DFT results

r2SCAN+SOC gives a neutral In interstitial in Sr9In3O2 [P-3m1] (28-atom cell, from the pure elements) a defect formation energy of 2.3 eV.
DFT-r2SCAN gives cubic BiO₈Pd₆ [Fm-3m, No. 225] a DOS near EF (about ±0.4 eV) of 0.195 states/eV per atom.
DFT-r2SCAN predicts that ZrAg3S4 [P-43m] has a DOS near EF (about ±0.4 eV) of 0.703 states/eV per atom.
DFT-HSE06 gives TaNb2Mo5 [I4/mmm] a DOS near EF (about ±0.4 eV) of 0.472 states/eV per atom.
DFT-HSE06 gives the Ge_Si defect (site 1 of 2) in hexagonal Ba₂NiSi₃ [P-62m, No. 189] (1 in 18) an energy of substitution of -0.1 eV.
mTASK predicts that a neutral Se vacancy (site 5 of 8) in ZrSn4S2Se8 [P1] (30-atom cell) has a calculated largest energy gap near the Fermi level of 0.875 eV and a calculated electronic gap between occupied and empty levels of 0.000 eV.
PET-OMAD-S (machine-learned potential) gives the neutral Va_Cu defect in tetragonal CuNb₅Pt₄ [P4/mmm, No. 123] (40-atom cell, from the pure elements) a defect formation energy of 1.9 eV.
r2SCAN+D3(BJ) predicts that orthorhombic GaIn [Cmmm, No. 65] has a DOS near EF (about ±0.4 eV) of 0.394 states/eV per atom and a mixing energy relative to In and Ga in the I4/mmm structure of 41.35 meV per atom.
WC gives the Pt_Ni defect in tetragonal NbNi₂Zn₃ [P4/mmm, No. 123] (1 in 8) a DOS near EF (about ±0.4 eV) of 0.528 states/eV per atom.
PBEsol+D3 predicts that a neutral In vacancy in MgInGaO4 [Imma] (28-atom cell) has a cell spin magnetic moment of 3 μ_B and a largest local spin magnetic moment μ_spin of 0.615 μ_B.
HISS gives the (010) surface of Cs2Se [Fdd2] (4.8 Å film) a conduction band minimum below the vacuum level of 0.8 eV.
optB86b-vdW gives the Bi_Te defect (site 1 of 2) in rhombohedral In₄SSeTe₂ [R3m, No. 160] (1 in 8) (remark: doubtful: the moment doesn't fit the electron count, so bands are partly filled on this k-mesh) a calculated electronic gap between occupied and empty levels of 0.000 eV.
r2SCAN+SOC predicts that a (11-20)-oriented hexagonal Au₄BaLa surface [P6/mmm, No. 191] (7.1 Å film) (remark: doubtful: it includes the strain energy of another functional's geometry) has a γ_surf of 0.9 J m-2.
DFT-HSE06 predicts that a (110)-oriented tetragonal Ag₃La₅ surface [P4/mmm, No. 123] (13.3 Å film) has a calculated E_gap of 0.0 eV.
PET-OMAD-S (machine-learned potential) gives Ru2InPb3 [Fmmm] a highest Gamma-point phonon wavenumber of the calculated cell of 191.9 cm-1.
EAM (force field) gives trigonal Ag₇AuCu [P312, No. 149] a shear sound speed (polycrystalline) of 1.747 km s⁻¹ and a Debye temperature ΘD from the average sound velocity of 230.0 K.
MACE-MPA-0 (machine-learned potential) predicts that the Ge_P defect in tetragonal Al₂BiP [I-42d, No. 122] (1 in 8) has an energy of substitution of 1.3 eV.
PBEsol+DMFT predicts that tetragonal MnNbPt₁₄ [P4/mmm, No. 123] has a largest screened d-shell local moment in the paramagnetic phase of 3.652 μ_B and an instantaneous d-shell moment (maximum over sites) of 3.768 μ_B.
DFT-PBEsol gives the Al_Hg defect (site 1 of 2) in rhombohedral Cd₄Hg₂SSe₅ [R3, No. 146] (1 in 4) an energy of substitution of -0.7 eV.
DFT-HSE06 gives a (100)-oriented tetragonal HfNbTa surface [I4mm, No. 107] (6.7 Å film) (remark: doubtful: it includes the strain energy of another functional's geometry) a γ_surf of 2.2 J m-2.
DFT-PBEsol gives trigonal Al₃CN₂Ti₉ [P-3m1, No. 164] an E_f of -0.9 eV atom⁻¹.
DFT-r2SCAN predicts that rhombohedral Al₄CoRhRu₂ [R-3m, No. 166] has an a-axis length of 4.162 angstrom and a c-axis lattice parameter of 20.42 angstrom.
DFT (LDA) gives N substituting for Se (site 5 of 7) in W3ReSSe7 [Pm] (14.3% N) a DOS near EF (about ±0.4 eV) of 0.160 states/eV per atom, a cell spin magnetic moment of 0.000 μ_B and a largest local spin magnetic moment μ_spin of 0.000 μ_B.
GLLB-SC predicts that rhombohedral Ga₂I₆Sn [R3, No. 146] (remark: doubtful) has a conduction-band effective mass of 0.62 m₀.
DFT-PBEsol predicts that Ga3B5In4P8As4 [C2] has a volume per atom of 18 Å³ per atom.
DFT-r2SCAN predicts that the Mo_Sn defect in rock-salt SnTe [Fm-3m, No. 225] (1 in 16) has an a-axis length of 6.335 angstrom, a ⟨dNN⟩ (dopant site, 6-fold coordination) of 2.974 angstrom and a change in average atomic volume of -1.679 %.
DFT-PBEsol predicts that Sc2Co3Pt [P63/mmc] has a DOS near EF (about ±0.4 eV) of 1.012 states/eV per atom, a DOS spin polarization near EF of -28.08 % and a largest local spin magnetic moment μ_spin of 1.045 μ_B.
DFT-PBEsol predicts that a (100)-oriented LuO₃V perovskite surface (8.3 Å film) has a magnetic moment per atom of 0.4 Bohr magnetons per atom.
DFT-HSE06 gives the (11-20) surface of PtAu3 [P-6m2] (8.4 Å film) a calculated E_gap of 0.0 eV.
DFT-HSE06 gives a (11-20)-oriented rhombohedral Cd₃Mg₂Se₃Te₂ surface [R3m, No. 160] (4.4 Å film) an ionisation energy of 6.3 eV.
DFT-PBEsol predicts that VCrRu2 [P4/mmm] has a calculated E_gap of 0.0 eV.
DFT-r2SCAN predicts that monoclinic NbS₈W₃ [Pm, No. 6] has a DOS near EF (about ±0.4 eV) of 0.253 states/eV per atom.